Calculated properties

Compound; Space group; Case; Functional; Remark; Result
overlayer of OH on Si-terminated Mo3Si(110); -; 1.35 nm² cell; RPBE//rev-vdW-DF2; "not checked against measurements; the surface itself rearranges"; "mean reaction energy per adsorbate for forming the adlayer from H2O(g) and H2(g), at 11.8 nm⁻² -0.39 eV; mean reaction energy per adsorbate for forming the adlayer from H2O(g) and H2(g), at 14.8 nm⁻² -0.24 eV; mean reaction energy per adsorbate for forming the adlayer from H2O(g) and H2(g), at 20.7 nm⁻² -0.05 eV"
amorphous InGaZnO4 with 6.9 OH per nm²; -; "O atom (bonded to H and C, and to Ga of the surface; donating an H bond to O) of intact adsorbed MeOH, coverage 0.86 per nm²"; HSE06 ΔSCF on r2SCAN+rVV10 geometries; "its lab check passed, but had no case like this; one small patch, and a learned potential made the glass; the surface is metastable, as it has a lower form; at best metastable, as a reacted form is lower"; "E_B(O 1s) (adsorbate-free surface E_vac = 0, calibrated to one experimental line) 538.26 eV; E_B(O 1s) − E_B(substrate O 1s) 3.73 eV"
(10-10)-oriented β-phase Si3N4 with 3 Cl in place of each of 4.5 N atoms per nm² of its originally bare surface; -; 1.32 nm² cell; r2SCAN+rVV10; "a rebuilt layer, which a real surface needn't reach; from a provisional projection"; "avg. ICOHP (Si–N back bonds, intact), before modification, surface Si binding 1 added Cl -9.62 eV; average Si-N back-bond ICOHP after surface modification (unbroken bonds, surface Si with 1 added Cl) -8.03 eV"
RP Ca2TiO4; -; (001) film at 0% biaxial strain, space group Pbca, the ideal Ruddlesden-Popper cell's axes a ≤ b; r2SCAN+rVV10; not checked against measurements; "lattice constant a 3.802 Å; lattice parameter b 3.802 Å; cell parameter along the c axis 11.888 Å; unit-cell volume per formula unit (V/Z) 85.92 Å3; average M–X–M angle between connected octahedra 157.7 degrees"
pyridine adsorbed on the clean Rh(111) surface; -; coverage 1.01 per nm², intact; r2SCAN+rVV10; -; "Bader net charge on the adsorbed molecule or its fragments -0.33 e; Φ(with adsorbate) − Φ(without adsorbate) -0.78 eV"
the reaction Ti(C2H5)Br3* + H* → TiBr3* + C2H6* on Al-terminated γ-TiAl(110); -; -; optB88-vdW//rev-vdW-DF2; "the same calculation in rev-vdW-DF2 missed its lab check; a much lower path may exist"; energy barrier measured from the isolated adsorbed reactants 1.32 eV
gas-phase reaction SiH3(hmds) → SiH2 + SiMe3(NHSiMe3); -; hmds: bis(trimethylsilyl)amido; r2SCAN-D4//PBE0-D3(BJ); "not checked against measurements; the saddle lies below the separated products"; one-step activation enthalpy at 298 K 275.9 kJ mol⁻¹
rupture of the Si–O linkage of Si(OH)2F-OSiH3 (a molecular model of SiO2) on attack by HF together with CH3COOH in water; -; 3 further explicit waters, etchant at 1 mol/L, its parts already together, associative path; ωB97M-V/SMD//B3LYP-D4; "this method missed its lab check; the change with temperature is unreliable"; "Gibbs energy of activation at 80 °C taken as the largest increase from the reactants or any preceding minimum 54.0 kJ mol⁻¹; lg(k/s⁻¹) per bond from Eyring theory at 80 °C and c(preassociated etchant) = 1 mol/L 4.9"
F⁻ formation from gaseous RuF2(NH2) by electron-induced ion-pair dissociation, leaving RuF(NH2)⁺; -; -; r2SCAN-D4//ωB97X-D3(BJ); "not checked against measurements; a ground state's spin is unsure"; thermodynamic threshold energy at 0 K 9.30 eV
clean Ru(0001); -; "bis(ethylcyclopentadienyl)ruthenium adsorbed on a full inhibitor layer of trichloro(propyl)silane (bound by Si(nPr)Cl3 → SiC3H7Cl* + 2 Cl*; 1.3 per nm²), 1.57 nm² cell"; r2SCAN+rVV10; -; "shortest distance from the molecule's C to the surface's Ru 2.35 Å; precursor Ru height above the top non-hydrogen atom of the undisturbed layer -1.5 Å; net Bader charge of the adsorbed molecule 0.05 e"
C2H4* → CH2CH* + H* on Mo(321); -; -; r2SCAN+rVV10//rev-vdW-DF2; the same calculation in rev-vdW-DF2 missed its lab check; "E_a from the adsorbed reactant 0.61 eV; transition-state energy relative to the gas-phase reactant -1.48 eV"
gas-phase dissociative electron attachment e⁻ + Ti(NEt2) → Ti⁻ + NEt2; -; -; B2GP-PLYP-D3(BJ)//ωB97X-D3(BJ); "not checked against measurements; a ground state's spin is unsure; an electronic state is unsure"; thermodynamic threshold energy at 0 K 2.84 eV
bare W(110) versus methylated amorphous SiO2 (a model of SiOCH), with 2.8 Si-CH3 and 1.4 OH per nm²; -; "initial uptake of bis(ethylcyclopentadienyl)ruthenium after the inhibitor bis(dimethylamino)dimethylsilane (100 Pa; a full layer wherever it stays), precursor at 10 Pa"; transition-state theory on r2SCAN+rVV10 (no better than guessing on published processes); "this method missed its lab check on sticking probabilities; first steps on ideal surfaces, not a film's selectivity; one patch of a glass that a learned potential made; the slab may have a lower form; this approach missed its lab check on selectivity; uptake on SiOCH may be too high; uptake on W(110) may be too high"; "log10 of the W(110)/SiOCH uptake rate ratio at 150 °C 17.8; log10 of the W(110)/SiOCH uptake rate ratio at 250 °C 13.2; log10 of the W(110)/SiOCH uptake rate ratio at 350 °C 10.3"
Al_2 cluster on the clean InP(110) surface; -; lowest form found, unreacted with the surface; PBEsol; "the same calculation in r2SCAN+rVV10 missed its lab check; the flat form isn't level"; "ΔE per atom relative to bulk metal 0.99 eV; E_b/n relative to isolated gas-phase atoms (positive = bound) 2.82 eV"
(110) 180° domain wall in tetragonal PbTiO3; -; at -1% biaxial strain across the polar axis; r2SCAN; not checked against measurements; "E_DW 278.5 mJ/m²; activation energy per unit area for moving the entire domain wall one step 463.6 mJ/m²; difference in polarization between the domains on either side of the wall 244.9 μC/cm²"
reaction CH2FCF2⁺(g) → CF2⁺(g) + CH2F(g); -; parent molecule: 1,1,2-trifluoroethyl radical; ωB97M-V//ωB97X-D3(BJ); not checked against measurements; dissociation energy at 0 K 5.54 eV
aqueous [Mn(NH3)3(H2O)3]²⁺; -; octahedral, sextet; B3LYP-D4/C-PCM with no outer waters; -; "length of the Mn–ammine bond 2.241 Å; length of the Mn–O(aqua) bond 2.287 Å"
Si(100)-2×1 surface saturated with H–Si–Si–OH dimers, all oriented the same way within a row; -; "N atom (in C12H33HfN4; bonded to 2 C and Hf; accepting an H bond from O; one of 3 alike) of reacted Hf(NEtMe)4 (turned into C12H33HfN4 (with H from the slab, on O)), coverage 0.42 per nm²"; r2SCAN+rVV10; other products may be lower; "bonded N–C distance 1.46 Å; bonded N–Hf distance 2.12 Å; r(H···A) as hydrogen-bond acceptor from O–H 1.74 Å; Δz above the uppermost heavy atom of the adsorbate-free surface 2.1 Å"
bare (0001)-oriented α-Al2O3 substrate; -; ordered monolayer of the amine C18H39N (R-NH2 → RNH2*, R = octadecyl), 3.41 molecules per nm², 2 per cell; rev-vdW-DF2; this kind of calculation missed its lab check; ML thickness (top atom of uncoated substrate to top atom of film, leaving out H) 15.7 Å
SiC (4H polytype, (0001) surface, each top Si singly H-terminated); -; etch step (*C)3SiH + F2(g) → (*C)2SiHF + *CF (F2 breaking the Si-C back bond), 0.98 nm² cell; r2SCAN+rVV10; "not checked against measurements; a ligand bridges two atoms, which the equation doesn't show; on the hexagonally stacked one of this polytype's two terraces"; ΔE (separated reactants → product) -2.16 eV
wurtzite AlN; P63mc; B on N's site, charge -2, no free-carrier scattering, 1e20 defects/cm³; HSE06 (partly with r2SCAN force constants) + T-matrix and Boltzmann transport; "the same calculation in r2SCAN missed its lab check on dopants that give free carriers; the defect's scattering is probably a little low; the change in the bonds probably reaches beyond the atoms calculated"; "mean inverse phonon lifetime at 2 THz from defect-induced force-constant changes alone 0.54 ns⁻¹; mean inverse phonon lifetime at 3 THz from defect-induced force-constant changes alone 4.0 ns⁻¹; mean inverse phonon lifetime at 4 THz from defect-induced force-constant changes alone 110 ns⁻¹; mean inverse phonon lifetime at 6 THz from defect-induced force-constant changes alone 64 ns⁻¹; mean inverse phonon lifetime at 8 THz from defect-induced force-constant changes alone 91 ns⁻¹; mean inverse phonon lifetime at 12 THz from defect-induced force-constant changes alone 88 ns⁻¹"
5-layer stack of MoS2 in AbA CaC AbA BaB AbA stacking; -; sites lettered from the bottom, anions in capitals; rev-vdW-DF2 with spin-orbit coupling; not checked against measurements; "average electrostatic potential at the atoms of layer 2 relative to those of layer 1 (layers numbered from the bottom) 70.1 mV; average electrostatic potential at the atoms of layer 3 relative to those of layer 2 (layers numbered from the bottom) -62.0 mV; average electrostatic potential at the atoms of layer 4 relative to those of layer 3 (layers numbered from the bottom) -1.7 mV; average electrostatic potential at the atoms of layer 5 relative to those of layer 4 (layers numbered from the bottom) -8.7 mV"
wz-GaN with a cation-site B concentration of 8.33%; -; (0001) film at -1% biaxial strain, one quasi-random Ga44B4N48 cell; r2SCAN+rVV10; -; "effective coordination of Ga atoms 4.0; mean Ga bond length 1.929 Å; effective coordination of B atoms 3.9; mean B bond length 1.639 Å; effective coordination of N atoms 3.7; mean N bond length 1.879 Å"
deprotonation of aqueous [Au(NH3)(H2O)3]³⁺ to give [Au(NH3)(OH)(H2O)2]²⁺ and H⁺; -; -; r2SCAN-D4/SMD//B3LYP-D4 with no outer waters and a literature proton hydration energy; "the same calculation in ωB97M-V/SMD missed its lab check; the method's mean absolute error on like measurements is 4.0 log units"; negative base-10 logarithm of the acid dissociation constant at 25 °C -16.7
perovskite polymorph of CaZrO3; -; (001) film at +3% biaxial strain, space group Cc, pseudocubic axes a ≤ b; r2SCAN+rVV10; not checked against measurements; "lattice constant a 4.119 Å; lattice parameter b 4.119 Å; cell parameter along the c axis 3.970 Å; unit-cell volume per formula unit (V/Z) 67.33 Å3; average M–X–M angle between connected octahedra 147.1 degrees; maximum deviation of the cell angles from 90° 1.5 degrees"
gaseous InHI2; -; name: hydridodiiodoindium; r2SCAN-D4//ωB97X-D3(BJ); "not checked against measurements; probably a little low, as the bonds to iodine come out too short"; "vertical electron affinity 0.73 eV; negative-ion vertical detachment energy 2.66 eV"
gaseous tetraisopropoxotitanium (Ti(OiPr)4); -; "C atom (bonded to 3 H and C; one of 8 alike), isolated molecule"; RPBE ΔSCF on r2SCAN+rVV10 geometries; -; "E_B(C 1s) (E_vac = 0, calibrated to one experimental line) 290.08 eV; carbon 1s core-electron binding energy shift (ΔCEBE) from C bonded to 4 H in gaseous CH4 -0.76 eV"
the reaction C2H5* → C2H4* + H* on Si-terminated C54-TiSi2(111); -; -; RPBE//rev-vdW-DF2; -; E_a from the adsorbed reactant 1.46 eV
OH-terminated α-cristobalite SiO2(101) bearing 4.9 single Si–OH groups per square nanometer; -; "Cl atom (in Cl3HMoS; bonded to Mo; one of 3 alike) of the adsorbed product of the step O-MoCl4* + H2S → O-MoCl3(SH)* + HCl (earlier: MoCl5 binds at O-H and loses Cl as HCl), coverage 0.61 per nm²"; PBEsol ΔSCF on r2SCAN+rVV10 geometries; "not checked against measurements; the product may have lower forms"; Cl 2p3/2 binding energy minus that of Cl bonded to H in gaseous HCl -2.53 eV
bare anatase TiO2(101); -; ordered monolayer of the thiol C11H24S (R-SH → RS* + H*, R = undecyl, H* on a surface anion), 2.58 molecules per nm², 1 per cell; r2SCAN+rVV10 on rev-vdW-DF2 geometries; "not checked against measurements; protons moved, so the layer isn't quite the equation's product"; SAM formation energy per molecule vs the unfunctionalized surface and gas-phase precursor (negative if exothermic) -1.74 eV
amorphous hydrogenated silicon with 10 at.% hydrogen content (simulated as H12Si108); -; reaction Si-Si + H2O → Si-OH + H-Si of one molecule with one Si-Si bond, at one 2.37 Å bond picked as typical, with the attacked Si bonded to 4 Si, and the leaving Si to 4 Si at angles of 90°, 96° and 116° to the bond; r2SCAN on r2SCAN+rVV10 geometries; "barely checked against measurements; a learned potential made the glass; some cells of the glass have a lower form; probably about 0.2 eV too low, to judge by coupled cluster on molecules; the highest of 2 saddles; a higher saddle may lie on the way"; barrier height ΔE‡ relative to the infinitely separated molecule and glass 2.88 eV
gaseous Sn(vinyl)⁻; -; triplet, anion of: vinyltin; r2SCAN-D4//ωB97X-D3(BJ); the singlet is spin-contaminated, so the true gap is probably about twice this; S–T gap E_singlet − E_triplet (without ZPVE) 0.18 eV